Simulation summary

formula  system  theory  remark  result
CH3CC* → CH2CC* + H* on C49 TiSi2(021) (Si-terminated, a < c < b setting)  -  RPBE//rev-vdW-DF2  not checked against measurements  surface reaction energy ΔE, each adsorbate in its own cell 0.37 eV
bare Ru(0001)  reaction MoO2Cl2 → MoO2Cl* + Cl* at a full inhibitor layer of ethanol (bound by EtOH → C2H5O* + ½ H2; 5.7 per nm²), 1.57 nm² cell  r2SCAN+rVV10  not checked against measurements; the inhibitors move aside, over an unknown barrier  ΔEr for forming the adsorbed products from the non-interacting reactants -2.28 eV
splitting of chemisorbed MoO2Br2 into adsorbed MoOBr2 and an oxygen adatom on Si-terminated Mo3Si(110)  -  rev-vdW-DF2  this method puts whole depositions too far uphill  surface reaction energy ΔE, each adsorbate in its own cell 0.08 eV
amorphous Ta2O5 with 4.7 OH per nm²  reaction MoCl5 → MoCl4* + Cl* (with one of the surface's O pulled off it and onto the Mo in the product's settled form), 1.27 nm² cell  rev-vdW-DF2//r2SCAN+rVV10  not checked against measurements; one patch of a glass that a learned potential made; other bonds change too; the slab has a lower form  reaction energy from the separated reactants to the adsorbed products, with the surface annealed -2.30 eV
clean Cu(111) surface  reaction Hf(OtBu)4 → C16H35HfO4* + H* (by C-H scission; Hf(OtBu)4 = tetrakis(tert-butoxo)hafnium) at a full inhibitor layer of ethanol (bound by EtOH → C2H5O* + ½ H2; 4.7 per nm²), 1.48 nm² periodic slab model  rev-vdW-DF2//r2SCAN+rVV10  not checked against measurements; the inhibitors move aside, over an unknown barrier  ΔEr for forming the adsorbed products from the non-interacting reactants 0.73 eV
clean W(110) surface  reaction MoO2Cl2 → MoO2Cl2* (between the inhibitors) at a full inhibitor layer of butylphosphonic acid (bound by BuPO3H2 → PC4H10O3* + ½ H2; 5.4 per nm²), less one molecule per cell,, 1.48 nm² periodic slab model  r2SCAN+rVV10  not checked against measurements; the inhibitors move aside, over an unknown barrier; the reference layer relaxed to a lower form  ΔEr for forming the adsorbed products from the non-interacting reactants -3.44 eV
a-SiO2 slab with 4.1 surface OH per nm²  reaction Ru(tmm)(CO)3 → Ru(tmm)(CO)2* + CO (Ru(tmm)(CO)3 = tricarbonyl(trimethylenemethane)ruthenium) at a full inhibitor layer of 1,3-dimethylimidazol-2-ylidene (bound by IMe + H* → C5H9N2*; 0.7 per nm²), 1.45 nm² periodic slab model  optB88-vdW//r2SCAN+rVV10  not checked against measurements; one patch of a glass that a learned potential made; the slab has a lower form  ΔEr for forming the adsorbed products from the non-interacting reactants 0.10 eV; ΔE_rxn (separated reactants → separated products) 0.37 eV
elementary step MoO(OH)* + H* → MoO* + H2O* on Mo(110)  -  RPBE//rev-vdW-DF2  this method puts whole depositions too far uphill  surface reaction energy ΔE, each adsorbate in its own cell 1.44 eV
splitting of chemisorbed CH3CH(CH3)CH3 into adsorbed CH3CH(CH2)CH3 and a hydrogen adatom on Al-terminated Al3Ti(110)  -  RPBE//rev-vdW-DF2  not checked against measurements  surface reaction energy ΔE, each adsorbate in its own cell 0.81 eV
splitting of chemisorbed CH3C(CH2)CH3 into adsorbed CH3C(CH)CH3 and a hydrogen adatom on Si-terminated TaSi2(10-12)  -  r2SCAN+rVV10//rev-vdW-DF2  not checked against measurements  surface reaction energy ΔE, each adsorbate in its own cell -0.19 eV
SiCl2* dissociation to SiCl* and Cl* on the Ni/Si-terminated NiSi(111) surface with 13.0 preadsorbed Si atoms per nm²  periodic surface cell of 1.16 square nanometres  RPBE//rev-vdW-DF2  not checked against measurements  surface reaction energy ΔE, each adsorbate in its own cell -0.16 eV
clean (100) surface of TiN  reaction CF3COOH → O2CCF3* + H* (with the H going to the surface's N), 1.16 nm² periodic slab model  optB88-vdW//r2SCAN+rVV10  not checked against measurements  ΔEr for forming the adsorbed products from the non-interacting reactants -1.92 eV
reaction Ir(acac)(CO)2* → Ir(CH3C(O)CC(CH3)O)(CO)2* + H* on Ir(111)  acac: acetylacetonate  r2SCAN+rVV10//rev-vdW-DF2  this method puts whole depositions too far uphill  surface reaction energy ΔE, each adsorbate in its own cell -0.32 eV
otherwise hydrogen-covered (000-1) face of 4H-SiC with bilayer steps  reaction F* + H* → HF(g) (recombinative desorption) at two neighbouring atoms of a step's edge (Si-F and Si-H), 2.62 nm² simulation cell  ωB97M-V//r2SCAN+rVV10  not checked against measurements; a structure isn't fully relaxed; its electronic state is in doubt  reaction energy to the separated products 5.06 eV
the reaction COH* → CO* + H* on Co(0001)  -  r2SCAN+rVV10//rev-vdW-DF2  not checked against measurements  surface reaction energy ΔE, each adsorbate in its own cell -1.07 eV
dissociation of adsorbed CH3CHNH into adsorbed CH3CNH and H on Rh(111)  -  rev-vdW-DF2  not checked against measurements  surface reaction energy ΔE, each adsorbate in its own cell -0.37 eV
clean Si(001)-(2×1)  reaction SbH3(g) → SbH2* + H* (dissociative adsorption) at neighbouring atoms of two dimers in one row (bare Si and bare Si), 2.36 nm² simulation cell  HSE06-D3(BJ)//r2SCAN+rVV10  not checked against measurements; a state with two lone dangling bonds may have a lower, spin-polarized form  energy change on going from the separated reactants to the product -2.61 eV
amorphous Si3N4  reaction Si-N + NH3 → Si-NH2 + H-N of one molecule with one Si-N bond, at one 1.74 Å bond picked as typical, with the attacked Si bonded to 4 N, and the leaving N to 3 Si at angles of 118° and 124° to the bond  r2SCAN+rVV10  this method missed its lab check on reaction energies; a learned potential made the glass; other bonds change too; the attacked bond doesn't fully break  ΔE_rxn (vs. free molecule + empty glass, negative = favourable) 2.50 eV
non-crystalline Al2O3  reaction Al-O + HF → Al-F + H-O of one molecule with one Al-O bond, averaged over 3 representative bonds  r2SCAN on r2SCAN+rVV10 geometries  the same calculation in r2SCAN+rVV10 missed its lab check on reaction energies; a learned potential made the glass; the search is unsure in glasses with a metal; many such bonds gave no path; at some sites the attacked bond doesn't fully break  ΔE_rxn (vs. free molecule + empty glass, negative = favourable) 0.02 eV
reaction Mo(N(CH3)2)3(NH2)* → Mo(N(CH3)2)3* + NH2* on Mo/N-terminated β-Mo2N(001)  -  optB88-vdW//rev-vdW-DF2  this method puts whole depositions too far uphill  surface reaction energy ΔE, each adsorbate in its own cell -0.38 eV
hydrogenated amorphous silicon carbide (SiC:H) with 42% H (modelled as Si40C44H60)  reaction Si-Si + HCl → Si-Cl + H-Si of one molecule with one Si-Si bond, at one 2.39 Å bond picked as typical, with the attacked Si bonded to 1 H, 2 C and 1 Si, and the leaving Si to 2 C and 2 Si at angles of 95°, 115° and 130° to the bond  r2SCAN on r2SCAN+rVV10 geometries  the same calculation in r2SCAN+rVV10 missed its lab check on reaction energies; the glass is a bond-switching model  ΔE_rxn (vs. free molecule + empty glass, negative = favourable) 0.61 eV
reaction AlH3(N(CH3)3)* → AlH2(N(CH3)3)* + H* on Al-terminated γ-TiAl(110)  -  rev-vdW-DF2  this method puts whole depositions too far uphill  surface reaction energy ΔE, each adsorbate in its own cell -0.25 eV
reaction cyclo[CH(SiCl)CHCHCHCH]* → cyclo[CH(Si)CHCHCHCH]* + Cl* on Si-terminated TiSi(210) (axes b < c < a)  -  r2SCAN+rVV10//rev-vdW-DF2  not checked against measurements  surface reaction energy ΔE, each adsorbate in its own cell 0.21 eV
surface reaction Rh(C2H5)Cl2_ads → Rh(C2H4)Cl2_ads + H_ads on RhAl(110), Al/Rh termination  -  RPBE//rev-vdW-DF2  this method puts whole depositions too far uphill  surface reaction energy ΔE, each adsorbate in its own cell 0.01 eV